Computed values

At the LDA on r²SCAN+rVV10 geometries level, an M-phase (P21/c) ZrO₂ (001) film with 6 layers of metal ions and vacuum on both sides (2×1 cell, bare faces, 2 gallium in place of zirconium and 1 oxygen vacancy per 54 Å² cell, dopants in the first cation layer from the surface) (remark: the same calculation in r2SCAN+rVV10 missed its lab check; the doped film is only metastable with the dopants in the middle) shows a Ga segregation energy relative to the film center, negative when favorable of -0.943 eV per Ga.